{"compound": "free-standing (110) film of 7 cation layers cut from zinc blende (F-43m) AlN", "system": "pristine surface, indexed using lattice parameters 4.4, 4.4 and 4.4 Å", "method": "r2SCAN+rVV10", "remark": "not checked against measurements", "mean bond length of N bound to 3 cations (at the surface) [Å]": 1.81, "mean Bader charge of N bound to 3 cations (at the surface) [e]": -2.34}